Simulation summary

| Compound | System | Theory | Remark | d(Cl–H) in the adsorbate [Å] |
|---|---|---|---|---|
| HCl adsorbed on the (110) facet of Al3Ta with Al as the terminating layer | - | rev-vdW-DF2 | - | 1.32 |
| surface-bound HCl on aluminum-terminated θ-CuAl2(001) | - | rev-vdW-DF2 | some starts fell apart, so it may be short-lived | 1.33 |
| HCl adsorbed on Si-terminated C49-TiSi2(021) (axes a < c < b) | - | rev-vdW-DF2 | - | 1.33 |
| HCl on the Al-terminated (100) surface of RuAl precovered with 20.5 O/nm² | cell cross-section 1.07 nm^2 | rev-vdW-DF2 | the surface itself rearranges; the layer has a lower arrangement that the search missed; may include a further rebuilding of the surface | 1.33 |